Calculated properties

r2SCAN+rVV10 gives Cd-doped monoclinic ZrO2 (P21/c) with Cd on 9.38% of cation sites and charge-compensating vacancies on 4.69% of O sites (stress-free, one quasi-random Zr29Cd3O61 cell) a Q_Bader(Cd), mean of 1.33 e, a Q_Bader(Zr), mean of 2.67 e and a Q_Bader(O), mean of -1.34 e. r2SCAN+rVV10 gives antipolar orthorhombic (Pbca) HfO2 with Cd on 6.25% of the cation sites and compensating vacancies on 3.12% of the O sites (stress-free, one quasi-random Hf30Cd2O62 cell) a Q_Bader(Cd), mean of 1.32 e, a Q_Bader(Hf), mean of 2.72 e and a Q_Bader(O), mean of -1.36 e.